First-principles data

r²SCAN gives a neutral W-on-Nb antisite in NbWMo (P3m1) (27-atom cell) a mean outward displacement of first-shell atoms from the defect site of -0.017 Å and a max. displacement of host atoms of 0.022 Å.